InSe3 (space group P1) was studied in HSE06 with spin-orbit coupling, where its calculated Eg equals 1.38 eV. Na6Ta4O13 (space group P2_1) was studied in HSE, where its calculated Eg equals 3.69 eV.